According to r²SCAN, the (100) surface of perovskite MnVO3 in Pnma (ending in 2 O over MnO) has a magnetic moment within the atomic spheres of the uppermost Mn atoms of 3.95 Bohr magnetons and a magnetic moment within the atomic spheres of the uppermost V atoms of 0.69 Bohr magnetons.
According to r²SCAN+U, the (0001) surface of CoSnTeO6 in P-31c (ending in half a plane of Co over 3 O) has a magnetic moment within the atomic spheres of the uppermost Co atoms of 2.48 Bohr magnetons.